Within DFT-PBEsol, Ag1 Bi1 F5 (space group #15) is found to have a lattice parameter a of 9.221 Å, a unit-cell edge length b of 7.640 Å and a lattice constant c of 7.529 Å.

Within DFT-PBEsol, a (110) film of NbPt2 (about 10 Å thick) is found to have a lattice parameter a of 4.778 Å, a unit-cell edge length b of 8.381 Å, an average distance from each atom to its closest neighbor of 2.679 Å and a height difference Δz between the highest and lowest atoms of 7.033 Å.

Within DFT-HSE06, As1 P1 Sr2 Zn1 (space group #11) is found to have a lattice parameter a of 7.521 Å, a unit-cell edge length b of 4.228 Å, a lattice constant c of 9.239 Å, a mass per unit volume of 4.098 g/cm³, an average distance from each atom to its closest neighbor of 2.598 Å and a β angle of the conventional unit cell of 107.1 °.

The point defect Br_F in Ag1 F6 K1 Zr1 (space group #149) (2.78% Br) was studied in DFT-PBEsol, where its lattice parameter a equals 5.998 Å, its lattice constant c equals 5.458 Å, its d_avg (doped site to nearest atom) equals 2.499 Å and its volume change per atom equals 2.029 %.